Within r2SCAN, Nb at the Sn position (NbSn) in rutile stannic oxide (P42/mnm) (charge +1, atom: Sn with 6 O at 2.04 to 2.12 Å, 3.2 Å from the defect) is found to have a QTAIM atomic charge of Sn in the ground state of 2.58 e and a Bader charge difference Δq of Sn (defective minus pristine crystal) of 0.00 e.
Within HSE06 (partly with r²SCAN force constants) + T-matrix and Boltzmann transport, Sb on In's site in zinc-blende InP (F-43m) (charge +1, 1 unpaired electron, no free-carrier scattering, 1e20 defects/cm³) (remark: the same calculation in r2SCAN missed its lab check on dopants that give free carriers; the defect's scattering is probably a little low; leaves out scattering by the defect's spin or reorientation; from a small supercell, whose images affect the defect strongly) is found to have an average defect scattering rate of 0.5 THz phonons from the force-constant difference alone of 0.38 ns⁻¹, an average defect scattering rate of 1 THz phonons from the force-constant difference alone of 13 ns⁻¹, an average defect scattering rate of 1.5 THz phonons from the force-constant difference alone of 130 ns⁻¹, an average defect scattering rate of 2 THz phonons from the force-constant difference alone of 49 ns⁻¹ and an average defect scattering rate of 3 THz phonons from the force-constant difference alone of 18 ns⁻¹.
the SiFI2* → SiI2* + F* step on the Si-terminated IrSi(011) slab (axes b < a < c) was studied in rev-vdW-DF2, where its F-Si bond length in the transition state (breaking bond) equals 2.02 angstrom, its magnitude of the imaginary frequency at the transition state in the rigid-slab approximation equals 167 1/cm, its net adsorbate charge at the transition state from Bader analysis equals -0.04 e and its ZPE correction to the forward barrier equals -0.03 eV.
Within BEEF-vdW + harmonic transition-state theory on rescaled rev-vdW-DF2 geometries and vibrations, N diffusion into the Ir(111) surface (adsorbed nitrogen at 5.2 atoms per nm² (3 per cell), only the most loosely bound atom below the surface, moving from its most favorable site at most 2.15 Å deep to the most favorable one between 2.15 and 4.3 Å deep) (remark: not checked against measurements) is found to have a decadic logarithm of the 200 °C rate coefficient in s⁻¹ of -17.0, a decadic logarithm of the 300 °C rate coefficient in s⁻¹ of -11.8 and a decadic logarithm of the 400 °C rate coefficient in s⁻¹ of -8.1.
Interstitial H neighboring interstitial H (H_i–H_i) in theta-aluminum oxide (C2/m) (charge 0, Cs symmetry, local vibrational mode: the 2nd highest of 5, mainly a rattling of the whole H2 molecule) was studied in r2SCAN, where its modal KE fraction on the other defect H equals 0.49 and its fraction of the mode's kinetic energy on one of the two H atoms of the defect equals 0.45.
Within r2SCAN, F on O's site in amorphous In-Ga-Zn oxide (In:Ga:Zn = 1:3:6) (at an O site originally bonded to Zn at 1.92 Å, Zn at 1.97 Å, Ga at 2.03 Å, In at 2.23 Å, Fermi level at the conduction band minimum, against ½F2 and ½O2) (remark: a learned potential made the glass; not checked against measurements; one site in one model; the ion has left its site, so it's more like an interstitial near a neutral vacancy) is found to have a formation energy at charge -1 of 0.46 eV.
Co at the Ni position (CoNi) in Ni2Al3 (P-3m1) was studied in RPBE (remark: not checked against measurements), where its formation energy above that of the most favorable Co site, at the Ni-rich extreme where the formation energy of a native defect falls to zero equals 0.12 eV, its formation energy above that of the most favorable Co site, at the Al-rich extreme where the formation energy of a native defect falls to zero equals 0.00 eV and its formation energy above that of the most favorable Co site, for chemical potentials at the middle of their allowed range equals 0.00 eV.
A Zn atom (bonded to 3 O; to 4 O without the defect; 2.76 Å from the defect) at an O vacancy holding two H (charge +2; as one H on metal and a hydroxyl; the missing O was bonded to 4 Zn; nearest metals Zn at 2.1 Å, Zn at 2.2 Å, Zn at 2.3 Å, Zn at 2.8 Å and Zn at 3.7 Å) in non-crystalline Ga-Zn oxide of metal composition Ga:Zn = 1:5 was studied in HSE06 on r²SCAN geometries (remark: such values missed their lab check; a learned potential made the glass), where its ⁶⁷Zn C_Q equals 57.7 MHz.
Within r²SCAN on HSE06 geometries, interstitial N (N_i) in monoclinic zirconium dioxide (P21/c) (charge +2, spin 1/2, about C1 symmetry, nucleus: O with 1 N at 1.36 Å and 3 Zr at 2.26 to 2.44 Å, 1.36 Å from the atom with the most spin) is found to have a ¹⁷O NQCC of -11.8 MHz and a spin-up minus spin-down electron count in the atom's Voronoi cell of 0.120 electrons.
Within G0W0 from r²SCAN + r²SCAN relaxation energies, Si at the O position (SiO) in HfZrO4 (HZO) (P-1) (at the 2i position of the ordered alloy, a site surrounded by 1 Hf, 2 Zr and 1 O atoms at 2.20 Å on average) (remark: an unsure finite-size correction; the host's gap may be too narrow; not converged with the cell's size; not checked against measurements) is found to have a (+6/+4) transition level above the valence band of 2.57 eV and a (+4/+2) transition level above the valence band of 3.42 eV.
One HCl molecule in Si4O5N2 glass (at the minimum-energy site of one simulation cell, centre 2.72 Å from the closest atom of the guest-free glass, closest contact H···O = 2.23 Å) was studied in r²SCAN+rVV10 (remark: not checked against measurements; a learned potential made the glass; for the intact gas, which may also react with the glass), where its solution energy (relative to the free gas, negative if bound) equals -0.20 eV and its zero-point energy (ZPE) contribution to the energy of solution equals 0.06 eV.
an O vacancy holding one H in amorphous Ga-Zn oxide (Ga:Zn = 2:1) (charge +1, with H bonded to Ga at 1.65 Å, Zn at 1.69 Å, and 2.63 Å from the nearest O) was studied in r2SCAN (remark: a learned potential made the glass; this method's wavenumbers just missed their lab check), where its highest harmonic vibrational frequency of H equals 1792 1/cm and its Q_B(H) equals -0.46 e.